Calculations on La12Mg3Ni2 (space group I4/mmm) with DFT-r2SCAN yield an enthalpy of formation of -0.07 eV/atom.
Calculations on NbS4 (space group I4/mcm, tetragonal) with HSEsol yield an enthalpy of formation of -0.55 eV/atom.
Calculations on AsInMn2Te (space group I4mm, tetragonal) with DFT-r2SCAN yield a theoretical density of 5.41 g/cm3 and a cohesive energy per atom of 3.16 eV/atom.
Calculations on HfMo2 (space group P63/mmc) with DFT-r2SCAN yield a shear modulus of elasticity of 67 GPa and a modulus of elasticity of 181 GPa.